Computed values

LAK run on Cd1 In1 Ni1 Pd1 in #216 finished: theoretical E_gap = 0.00 eV
DFT-r2SCAN run on Al1 F4 Ga2 In1 O4 in #38 (remark: doubtful) finished: directionally averaged hole effective mass (harmonic mean) = 3.155 m_e
MACE-MPA-0 (machine-learned potential) run on Nb1 Pt1 Si1 in #129 finished: Hill-averaged shear modulus GH = 74.77 GPa, polycrystalline Young's modulus (Hill) = 201.9 GPa, elastic constant C11 = 275.2 GPa, elastic constant C12 = 212.6 GPa, elastic constant C13 = 178.2 GPa, elastic constant C33 = 336.1 GPa
DFT-PBEsol run on Co2 Si2 Ta1 Ti1 in #38, -3.6% biaxial strain in the (010) plane, other dimensions held (remark: without LO-TO splitting) finished: top zone-centre optical mode = 480 cm^-1
DFT-HSE06 run on MgIn2GeN4 in I-42m, on the lattice of MgIn2SnN4 (remark: without LO-TO splitting) finished: top zone-centre optical mode = 644 cm^-1
DFT-PBEsol run on CoPdCu2N in P4/mmm, -4.5% biaxial strain in the (001) plane finished: volume per atom = 10.4 Å3/atom
MACE-MPA-0 (machine-learned potential) run on La2Mn2O3Te2 in I4/mmm, -0.8% biaxial strain in the (100) plane finished: volume per atom = 20.2 Å3/atom
DFT-PBEsol run on Ga3 Ru2 in #139, -0.75% uniaxial strain along [100] finished: minimum optical phonon frequency ω_min at the Γ point (imaginary modes negative) = 111.0 cm^-1